Relaxed structures from a DFT study of Mg on C's site next to O on C's site in C (Fd-3m)

They can include metastable forms and reference structures, such as a clean host or a free molecule. Learned potentials proposed many of the starting structures, and made any amorphous part.

A periodic cell (C254MgO, net moment 2 μB), relaxed in r2SCAN:
256
Lattice="-7.1195 7.1195 7.1195 7.1195 -7.1195 7.1195 7.1195 7.1195 -7.1195" pbc="T T T"
C 7.984 6.069 -4.418
C 6.191 8.035 -4.42
C 5.338 5.334 -3.563
C 8.895 5.276 -3.522
C 5.305 8.895 -3.523
C 4.451 4.449 -2.672
C 6.238 6.222 -2.678
C 4.432 8.01 -2.653
C 8.009 4.416 -2.646
C 7.118 1.774 -1.776
C 10.68 1.775 -1.776
C 8.899 3.542 -1.767
C 5.346 3.56 -1.783
C 3.563 5.347 -1.785
C 7.123 5.333 -1.777
C 5.343 7.121 -1.783
C 3.55 8.893 -1.771
C 6.226 0.889 -0.885
C 9.789 0.888 -0.886
C 4.461 2.676 -0.897
C 8.009 2.661 -0.882
C 9.788 4.447 -0.889
C 2.675 4.465 -0.899
C 6.233 4.451 -0.89
C 4.456 6.232 -0.894
C 2.665 8.005 -0.887
C 4.449 9.78 -0.888
C 2.669 11.538 -0.908
C 1.931 1.929 -0.181
C 3.54 0.001 0.018
C 7.118 0.002 0.005
C 10.677 0.001 0.004
C 5.338 1.781 0.001
C 8.898 1.777 0.005
C 0.003 3.563 0.004
C 3.59 3.596 -0.004
C 7.121 3.558 0.001
C 1.781 5.345 -0.003
C 5.351 5.351 -0.001
C 0 7.118 0.001
C 3.562 7.119 -0.001
C 1.777 8.889 0
C 5.343 8.894 -0.001
C 3.563 10.659 -0.002
C 1.776 12.4 -0.028
C 6.228 -0.89 0.892
C 9.788 -0.888 0.893
C 4.443 0.891 0.902
C 8.008 0.89 0.893
C 11.567 0.891 0.893
C 2.699 2.713 0.856
C 6.231 2.672 0.892
C 9.787 2.67 0.891
C 0.887 4.456 0.888
C 4.469 4.472 0.886
C 8.01 4.45 0.89
C 2.671 6.231 0.889
C 6.237 6.235 0.888
C 0.889 8.004 0.89
C 4.453 8.005 0.889
C 2.671 9.773 0.889
C 0.881 11.529 0.882
Mg 1.124 0.924 1.125
C 7.118 -1.78 1.78
C 10.676 -1.781 1.78
O 1.837 -0.47 1.838
C 5.337 0 1.781
C 8.897 0.002 1.78
C 12.452 0.003 1.786
C 3.581 1.821 1.782
C 7.119 1.78 1.78
C 10.675 1.782 1.783
C 1.773 3.574 1.774
C 5.356 3.58 1.779
C 8.898 3.56 1.78
C -0.004 5.345 1.782
C 3.563 5.347 1.778
C 7.125 5.345 1.779
C 1.779 7.118 1.78
C 5.343 7.12 1.78
C 0 8.889 1.778
C 3.563 8.89 1.781
C 1.78 10.653 1.781
C -0.029 12.4 1.777
C -0.182 1.929 1.932
C 9.788 -2.668 2.666
C 4.446 -0.889 2.664
C 8.009 -0.886 2.665
C 11.567 -0.89 2.67
C 6.229 0.892 2.671
C 9.787 0.89 2.669
C 0.855 2.713 2.7
C 4.475 2.705 2.67
C 8.009 2.668 2.668
C 11.556 2.675 2.676
C -0.9 4.465 2.676
C 2.668 4.458 2.669
C 6.239 4.458 2.669
C 9.785 4.452 2.67
C 0.888 6.231 2.672
C 4.451 6.232 2.67
C -0.888 8.005 2.666
C 2.669 8.004 2.67
C 0.888 9.773 2.672
C 4.456 9.777 2.672
C -0.909 11.538 2.67
C 2.677 11.53 2.678
C 2.816 1.08 2.817
C 8.897 -1.771 3.55
C 0.017 0.001 3.541
C 7.12 -3.557 3.557
C 5.336 -1.78 3.56
C 3.566 0.022 3.567
C 7.118 0 3.558
C 10.675 0.001 3.562
C 1.781 1.821 3.582
C 5.347 1.787 3.561
C 8.897 1.776 3.557
C -0.005 3.596 3.591
C 3.563 3.578 3.564
C 7.122 3.558 3.555
C 10.671 3.56 3.562
C -1.786 5.347 3.564
C 1.778 5.347 3.564
C 5.342 5.344 3.559
C -0.002 7.119 3.563
C 3.558 7.119 3.559
C -1.772 8.893 3.551
C 1.78 8.89 3.563
C -0.003 10.659 3.564
C 3.565 10.66 3.566
C 8.012 -2.653 4.432
C 2.663 -0.889 4.447
C 6.228 -0.889 4.45
C 9.788 -0.887 4.445
C 0.901 0.891 4.444
C 8.008 0.887 4.448
C 6.233 2.67 4.45
C 9.784 2.662 4.447
C 8.01 4.44 4.441
C 6.23 6.23 4.447
C -2.654 8.01 4.433
C 4.445 8.007 4.446
C -0.889 9.78 4.45
C 6.233 -4.451 4.451
C 4.45 -2.674 4.451
C 4.466 0.893 4.467
C -0.898 2.676 4.462
C 2.669 2.705 4.476
C -2.673 4.449 4.452
C 0.885 4.472 4.47
C 4.452 4.458 4.452
C -0.895 6.232 4.457
C 2.669 6.232 4.452
C 0.888 8.005 4.454
C 2.671 9.777 4.457
C 7.128 -5.336 5.339
C 5.342 -3.562 5.343
C 8.897 -3.527 5.307
C 3.559 -1.78 5.337
C 7.119 -1.778 5.336
C 1.78 0 5.338
C 5.346 0.001 5.347
C 8.897 -0.001 5.338
C 0 1.781 5.338
C 3.56 1.787 5.348
C 7.119 1.775 5.338
C 8.897 3.542 5.329
C -1.783 3.56 5.347
C 5.338 3.558 5.339
C -3.564 5.334 5.339
C 3.558 5.344 5.343
C 7.12 5.321 5.322
C -1.784 7.121 5.344
C 1.779 7.12 5.344
C 5.328 7.121 5.329
C -3.524 8.895 5.306
C 1.778 3.58 5.356
C -0.002 5.351 5.352
C 4.45 -4.451 6.234
C 8.032 -4.42 6.198
C 6.23 -2.67 6.231
C 0.891 -0.89 6.229
C 4.449 -0.889 6.229
C 8.008 -0.889 6.228
C -0.885 0.889 6.227
C 2.67 0.892 6.23
C 6.232 0.887 6.233
C 0.891 2.672 6.232
C 4.449 2.67 6.234
C 8.007 2.657 6.226
C 6.227 4.442 6.228
C -0.89 4.451 6.234
C 2.668 4.458 6.24
C -2.679 6.222 6.239
C 0.887 6.235 6.238
C 4.446 6.23 6.231
C 8.008 6.216 6.219
C -4.421 8.035 6.192
C 6.228 8.004 6.229
C 7.022 7.016 7.022
C 5.338 -5.336 7.129
C 3.557 -3.557 7.121
C 1.779 -1.78 7.119
C 5.335 -1.778 7.119
C 0.004 0.002 7.118
C 3.557 0 7.119
C 1.779 1.78 7.12
C 5.337 1.775 7.12
C 7.113 3.539 7.114
C 0 3.558 7.122
C 3.554 3.558 7.123
C -1.778 5.333 7.124
C 1.779 5.345 7.126
C 5.322 5.321 7.121
C 6.197 -4.42 8.033
C 4.431 -2.653 8.013
C 2.664 -0.886 8.009
C 6.227 -0.889 8.009
C 0.892 0.89 8.009
C 4.447 0.887 8.009
C -0.883 2.661 8.01
C 2.667 2.668 8.01
C 6.225 2.657 8.008
C -2.647 4.416 8.01
C 4.44 4.44 8.011
C 0.889 4.45 8.011
C -4.419 6.069 7.985
C 6.218 6.216 8.009
C 5.306 -3.527 8.898
C 3.549 -1.771 8.898
C 1.779 0.002 8.898
C 5.337 -0.001 8.898
C 0.004 1.777 8.899
C 3.556 1.776 8.898
C -1.768 3.542 8.9
C 5.328 3.542 8.898
C 1.779 3.56 8.899
C -3.523 5.276 8.896
C 0.892 -0.888 9.789
C 4.444 -0.887 9.789
C -0.887 0.888 9.79
C 2.668 0.89 9.787
C 0.89 2.67 9.788
C 4.446 2.662 9.785
C -0.89 4.447 9.788
C 1.779 -1.781 10.677
C 0.003 0.001 10.678
C 3.561 0.001 10.676
C -1.777 1.775 10.68
C 1.782 1.782 10.676
C 3.561 3.56 10.672
C 2.669 -0.89 11.568
C 0.892 0.891 11.568
C 2.675 2.675 11.557
C 1.785 0.003 12.453

A periodic cell (C254MgO, charge -1, net moment 1 μB), relaxed in r2SCAN:
256
Lattice="-7.1195 7.1195 7.1195 7.1195 -7.1195 7.1195 7.1195 7.1195 -7.1195" pbc="T T T"
C 7.984 6.079 -4.428
C 5.338 5.334 -3.565
C 8.892 5.28 -3.528
C 5.31 8.893 -3.528
C 4.45 4.45 -2.672
C 6.239 6.223 -2.68
C 4.434 8.011 -2.655
C 8.008 4.418 -2.649
C 7.117 1.775 -1.776
C 8.898 3.543 -1.769
C 5.345 3.56 -1.782
C 3.563 5.347 -1.785
C 7.123 5.334 -1.779
C 5.344 7.121 -1.784
C 3.55 8.892 -1.773
C 2.691 0.92 -0.915
C 6.225 0.889 -0.884
C 9.789 0.888 -0.886
C 0.919 2.696 -0.909
C 4.46 2.678 -0.894
C 8.009 2.662 -0.883
C 9.788 4.447 -0.89
C 2.677 4.466 -0.897
C 6.234 4.452 -0.89
C 4.457 6.233 -0.895
C 2.665 8.006 -0.888
C 4.448 9.781 -0.889
C 2.666 11.539 -0.907
C 1.941 1.939 -0.147
C 3.536 0.003 0.019
C 7.117 0.003 0.006
C 10.678 -0.001 0.003
C 5.336 1.782 0.002
C 8.898 1.777 0.004
C 0.005 3.562 0.006
C 3.595 3.604 0.003
C 7.121 3.559 0
C 1.781 5.346 -0.002
C 5.353 5.354 -0.001
C -0.001 7.118 0
C 3.562 7.119 -0.002
C 1.777 8.889 0
C 5.342 8.895 -0.001
C 3.561 10.66 -0.003
C 1.768 12.402 -0.031
C 6.226 -0.89 0.893
C 9.787 -0.888 0.893
C 4.439 0.893 0.903
C 8.008 0.89 0.892
C 11.571 0.889 0.892
C -0.91 2.696 0.92
C 2.707 2.723 0.858
C 6.23 2.672 0.891
C 9.789 2.669 0.891
C 0.889 4.457 0.891
C 4.473 4.477 0.885
C 8.01 4.45 0.889
C 2.671 6.232 0.888
C 6.238 6.237 0.888
C 0.888 8.004 0.89
C 4.453 8.006 0.889
C 2.67 9.774 0.889
C 0.879 11.529 0.88
Mg 1.031 0.867 1.033
C 7.117 -1.78 1.781
O 1.846 -0.442 1.847
C 5.335 0.001 1.781
C 8.897 0.002 1.779
C 12.459 -0.001 1.777
C 3.58 1.827 1.783
C 7.119 1.779 1.778
C 10.678 1.78 1.781
C 1.778 3.577 1.779
C 5.357 3.581 1.778
C 8.899 3.559 1.778
C -0.004 5.346 1.782
C 3.564 5.349 1.779
C 7.126 5.345 1.779
C 1.778 7.119 1.78
C 5.343 7.121 1.78
C -0.002 8.889 1.778
C 3.562 8.891 1.78
C 1.778 10.653 1.779
C -0.032 12.402 1.769
C -0.149 1.939 1.942
C 9.787 -2.668 2.667
C 4.442 -0.887 2.663
C 8.008 -0.886 2.665
C 11.57 -0.889 2.667
C -0.916 0.92 2.693
C 6.228 0.891 2.67
C 9.788 0.889 2.668
C 0.856 2.723 2.708
C 4.475 2.705 2.669
C 8.008 2.665 2.664
C 11.559 2.674 2.674
C -0.899 4.466 2.678
C 2.669 4.461 2.67
C 6.239 4.457 2.667
C 9.785 4.451 2.669
C 0.887 6.232 2.672
C 4.45 6.233 2.668
C -0.889 8.006 2.667
C 2.667 8.004 2.668
C 0.887 9.774 2.672
C 4.455 9.777 2.672
C -0.908 11.539 2.668
C 2.675 11.532 2.676
C 2.815 1.089 2.816
C 0.018 0.003 3.537
C 7.123 3.552 3.55
C 7.119 -3.559 3.56
C 5.334 -1.78 3.56
C 8.896 -1.772 3.551
C 3.564 0.027 3.566
C 7.117 -0.001 3.558
C 10.676 0 3.56
C 1.782 1.827 3.582
C 5.346 1.787 3.561
C 8.898 1.775 3.556
C 0.001 3.604 3.597
C 3.563 3.579 3.564
C 10.673 3.559 3.561
C -1.786 5.347 3.564
C 1.777 5.349 3.566
C 5.342 5.343 3.557
C 8.897 5.337 3.557
C -0.003 7.119 3.563
C 3.555 7.121 3.556
C -1.774 8.892 3.552
C 1.779 8.891 3.563
C 5.342 8.894 3.562
C -0.005 10.66 3.563
C 3.564 10.661 3.566
C 8.012 -2.654 4.434
C 2.662 -0.887 4.444
C 6.227 -0.89 4.45
C 9.789 -0.887 4.445
C 0.902 0.893 4.441
C 8.007 0.886 4.447
C 6.232 2.667 4.447
C 9.785 2.661 4.446
C 8.006 4.431 4.432
C 6.227 6.225 4.443
C -2.657 8.011 4.435
C 4.441 8.003 4.442
C -0.89 9.781 4.45
C 6.234 -4.455 4.456
C 4.45 -2.674 4.451
C 4.465 0.893 4.467
C -0.896 2.678 4.461
C 2.668 2.705 4.477
C -2.674 4.45 4.452
C 0.883 4.477 4.474
C 4.45 4.457 4.452
C -0.896 6.233 4.459
C 2.667 6.233 4.452
C 0.887 8.006 4.454
C 2.671 9.777 4.456
C 7.128 -5.344 5.348
C 5.343 -3.564 5.344
C 8.894 -3.53 5.313
C 3.558 -1.78 5.336
C 7.118 -1.778 5.337
C 1.779 0.001 5.336
C 5.345 0.001 5.346
C 8.897 -0.002 5.338
C 0 1.782 5.337
C 3.559 1.787 5.348
C 7.118 1.773 5.337
C 8.896 3.541 5.327
C -1.784 3.56 5.346
C 5.336 3.554 5.338
C -3.567 5.334 5.34
C 3.555 5.343 5.343
C 7.122 5.308 5.312
C -1.786 7.121 5.345
C 1.778 7.121 5.345
C 5.322 7.123 5.324
C -3.53 8.893 5.312
C 3.561 8.894 5.343
C 1.777 3.581 5.358
C -0.002 5.354 5.355
C 4.454 -4.455 6.236
C 6.232 -2.671 6.233
C 0.891 -0.89 6.227
C 4.448 -0.89 6.229
C 8.008 -0.889 6.228
C -0.885 0.889 6.226
C 2.668 0.891 6.23
C 6.231 0.886 6.232
C 0.89 2.672 6.232
C 4.446 2.667 6.233
C 8.006 2.656 6.225
C 6.222 4.434 6.224
C -0.892 4.452 6.235
C 2.665 4.457 6.24
C -2.682 6.223 6.241
C 0.886 6.237 6.24
C 4.442 6.225 6.229
C 7.981 6.196 6.205
C 6.222 7.981 6.224
C 7.013 6.987 7.015
C 5.347 -5.344 7.129
C 3.559 -3.559 7.121
C 1.779 -1.78 7.118
C 5.335 -1.778 7.12
C 0.004 0.003 7.118
C 3.556 -0.001 7.118
C 1.777 1.779 7.12
C 5.336 1.773 7.12
C 7.11 3.537 7.112
C -0.001 3.559 7.122
C 3.548 3.552 7.124
C -1.78 5.334 7.124
C 1.778 5.345 7.127
C 5.31 5.308 7.124
C 4.433 -2.654 8.014
C 2.664 -0.886 8.01
C 6.226 -0.889 8.009
C 0.89 0.89 8.009
C 4.445 0.886 8.009
C -0.885 2.662 8.011
C 2.663 2.665 8.01
C 6.223 2.656 8.008
C -2.651 4.418 8.01
C 4.431 4.431 8.007
C 0.888 4.45 8.012
C -4.429 6.079 7.986
C 6.203 6.196 7.983
C 5.312 -3.53 8.896
C 3.549 -1.772 8.898
C 1.778 0.002 8.899
C 5.336 -0.002 8.899
C 0.002 1.777 8.9
C 3.554 1.775 8.899
C -1.77 3.543 8.9
C 5.326 3.541 8.897
C 1.777 3.559 8.9
C -3.53 5.28 8.894
C 3.556 5.337 8.899
C 0.891 -0.888 9.789
C 4.443 -0.887 9.79
C -0.887 0.888 9.791
C 2.667 0.889 9.789
C 0.889 2.669 9.79
C 4.445 2.661 9.786
C -0.891 4.447 9.79
C 0.001 -0.001 10.68
C 3.559 0 10.678
C 1.78 1.78 10.679
C 3.559 3.559 10.674
C 2.665 -0.889 11.571
C 0.89 0.889 11.573
C 2.673 2.674 11.561
C 1.775 -0.001 12.46

A periodic cell (C254MgO, charge -2), relaxed in r2SCAN:
256
Lattice="-7.1195 7.1195 7.1195 7.1195 -7.1195 7.1195 7.1195 7.1195 -7.1195" pbc="T T T"
C 5.345 7.119 -5.341
C 4.453 6.23 -4.453
C 7.98 6.031 -4.438
C 5.338 5.33 -3.566
C 8.891 5.265 -3.524
C 5.316 8.892 -3.531
C 4.45 4.449 -2.672
C 6.246 6.223 -2.687
C 4.438 8.01 -2.658
C 8.008 4.409 -2.646
C 7.115 1.772 -1.773
C 10.683 1.773 -1.773
C 8.898 3.538 -1.766
C 5.344 3.559 -1.781
C 3.563 5.348 -1.786
C 7.124 5.332 -1.78
C 5.348 7.12 -1.788
C 3.552 8.889 -1.776
C 2.684 0.921 -0.905
C 6.222 0.89 -0.88
C 9.791 0.887 -0.883
C 0.918 2.698 -0.906
C 4.459 2.678 -0.892
C 8.01 2.659 -0.881
C 9.788 4.447 -0.891
C 2.677 4.469 -0.898
C 6.234 4.452 -0.891
C 4.46 6.234 -0.897
C 2.666 8.003 -0.89
C 4.45 9.777 -0.89
C 2.666 11.523 -0.919
C 1.928 1.943 -0.149
C 3.524 0.001 0.032
C 7.115 0.003 0.008
C 10.682 -0.001 0.005
C 5.333 1.783 0.006
C 8.899 1.776 0.006
C 0.004 3.564 0.006
C 3.594 3.607 0.002
C 7.121 3.559 0.001
C 1.78 5.347 -0.003
C 5.354 5.355 -0.001
C 3.564 7.119 -0.003
C 1.777 8.885 -0.002
C 5.345 8.892 -0.003
C 3.563 10.652 -0.007
C 1.774 12.371 -0.05
C 6.222 -0.889 0.895
C 9.789 -0.887 0.895
C 4.431 0.901 0.911
C 8.007 0.89 0.894
C 11.576 0.889 0.893
C -0.908 2.698 0.92
C 2.71 2.729 0.854
C 6.23 2.676 0.893
C 9.79 2.669 0.891
C 0.889 4.459 0.89
C 4.475 4.48 0.885
C 8.012 4.451 0.889
C 2.672 6.233 0.888
C 6.241 6.238 0.887
C 0.887 8.001 0.889
C 4.455 8.004 0.889
C 2.671 9.768 0.888
C 0.873 11.51 0.875
Mg 1.185 0.901 1.186
C 7.115 -1.78 1.781
O 1.77 -0.604 1.772
C 5.327 0.003 1.78
C 8.897 0.002 1.78
C 3.579 1.841 1.804
C 7.117 1.78 1.779
C 10.68 1.78 1.781
C 1.777 3.582 1.779
C 5.362 3.59 1.782
C 8.899 3.559 1.779
C -0.005 5.347 1.782
C 7.129 5.348 1.78
C 3.566 5.351 1.78
C 1.779 7.118 1.78
C 5.346 7.12 1.781
C -0.004 8.885 1.778
C 3.563 8.887 1.781
C 1.777 10.643 1.778
C -0.051 12.371 1.776
C -0.15 1.943 1.93
C 9.788 -2.668 2.667
C 4.429 -0.887 2.658
C 8.007 -0.886 2.665
C -0.907 0.921 2.685
C 6.223 0.892 2.669
C 9.789 0.888 2.667
C 0.853 2.729 2.711
C 4.478 2.715 2.662
C 8.008 2.665 2.665
C 11.562 2.674 2.673
C -0.9 4.469 2.679
C 2.67 4.464 2.671
C 6.243 4.462 2.667
C 9.785 4.451 2.67
C 0.886 6.233 2.674
C 4.453 6.234 2.671
C -0.891 8.003 2.667
C 2.669 8.002 2.671
C 0.886 9.768 2.672
C 4.457 9.773 2.674
C -0.92 11.523 2.667
C 2.677 11.52 2.678
C 2.753 1.081 2.754
C 8.896 -1.771 3.55
C 0.03 0.001 3.526
C 3.533 0.046 3.534
C 7.119 -3.558 3.561
C 5.328 -1.778 3.556
C 7.114 0 3.555
C 10.678 0 3.559
C 1.802 1.841 3.58
C 5.34 1.789 3.556
C 8.898 1.772 3.553
C 0 3.607 3.595
C 3.564 3.583 3.565
C 7.122 3.554 3.551
C 10.674 3.557 3.56
C -1.787 5.348 3.564
C 5.345 5.346 3.561
C 8.898 5.337 3.559
C 1.778 5.351 3.567
C -0.005 7.119 3.565
C 3.56 7.12 3.561
C -1.777 8.889 3.554
C 1.779 8.887 3.565
C 5.345 8.892 3.565
C -0.008 10.652 3.565
C 3.565 10.655 3.567
C 9.791 -4.445 4.444
C 4.448 -2.675 4.45
C 8.012 -2.652 4.433
C 2.657 -0.886 4.431
C 6.222 -0.888 4.447
C 9.789 -0.886 4.443
C 0.909 0.901 4.433
C 8.006 0.885 4.444
C 6.228 2.666 4.446
C 9.785 2.656 4.442
C 8.006 4.432 4.436
C 6.232 6.227 4.45
C -2.66 8.01 4.439
C 6.236 -4.455 4.459
C 4.448 0.89 4.45
C -0.893 2.678 4.46
C 2.661 2.715 4.48
C -2.673 4.449 4.452
C 0.884 4.48 4.476
C 4.451 4.459 4.452
C -4.455 6.23 4.454
C -0.898 6.234 4.462
C 2.669 6.234 4.454
C 0.887 8.004 4.456
C 4.449 8.003 4.45
C -0.892 9.777 4.452
C 2.672 9.773 4.459
C 5.343 -3.563 5.344
C 8.893 -3.527 5.313
C 3.555 -1.778 5.329
C 7.115 -1.777 5.335
C 1.779 0.003 5.329
C 5.337 0.004 5.339
C 8.897 -0.002 5.336
C 0.005 1.783 5.334
C 3.554 1.789 5.341
C 7.116 1.771 5.334
C 8.896 3.532 5.32
C -1.782 3.559 5.346
C 5.336 3.555 5.338
C -3.568 5.33 5.34
C 3.559 5.346 5.347
C 7.124 5.313 5.322
C -5.343 7.119 5.347
C -1.79 7.12 5.35
C 1.779 7.12 5.347
C 5.336 7.123 5.337
C -3.533 8.892 5.318
C 7.131 -5.343 5.354
C 1.78 3.59 5.364
C -0.003 5.355 5.356
C 4.457 -4.455 6.238
C 6.231 -2.67 6.233
C 0.893 -0.889 6.224
C 4.445 -0.888 6.224
C 8.007 -0.889 6.226
C -0.882 0.89 6.224
C 2.667 0.892 6.225
C 6.227 0.884 6.228
C 8.004 2.649 6.221
C 0.891 2.676 6.232
C 4.444 2.666 6.23
C 6.224 4.434 6.225
C -0.892 4.452 6.236
C 2.665 4.462 6.245
C -2.688 6.223 6.247
C 0.886 6.238 6.242
C 4.448 6.227 6.233
C 7.991 6.202 6.221
C 6.243 7.984 6.245
C 5.353 -5.343 7.133
C 3.559 -3.558 7.121
C 1.78 -1.78 7.116
C 5.333 -1.777 7.117
C 0.006 0.003 7.116
C 3.554 0 7.115
C 7.116 -0.002 7.118
C 1.777 1.78 7.118
C 5.332 1.771 7.117
C 7.108 3.527 7.109
C 0 3.559 7.123
C 3.55 3.554 7.124
C -1.782 5.332 7.126
C 1.779 5.348 7.131
C 5.32 5.313 7.126
C 7.066 7.024 7.068
C 4.432 -2.652 8.013
C 2.663 -0.886 8.008
C 6.225 -0.889 8.008
C 0.892 0.89 8.008
C 4.443 0.885 8.007
C 6.219 2.649 8.006
C -0.882 2.659 8.011
C 2.663 2.665 8.009
C -2.648 4.409 8.01
C 4.434 4.432 8.008
C 0.887 4.451 8.013
C -4.44 6.031 7.981
C 6.219 6.202 7.992
C 5.312 -3.527 8.895
C 3.548 -1.771 8.897
C 1.778 0.002 8.899
C 5.334 -0.002 8.898
C 0.004 1.776 8.9
C 3.551 1.772 8.899
C -1.768 3.538 8.9
C 5.319 3.532 8.898
C 1.777 3.559 8.901
C -3.525 5.265 8.893
C 3.558 5.337 8.9
C 0.894 -0.887 9.79
C 4.441 -0.886 9.791
C -0.885 0.887 9.793
C 2.665 0.888 9.79
C 0.889 2.669 9.791
C 4.44 2.656 9.787
C -0.893 4.447 9.79
C 0.004 -0.001 10.683
C 3.557 0 10.68
C 1.78 1.78 10.681
C 3.558 3.557 10.676
C 0.892 0.889 11.578
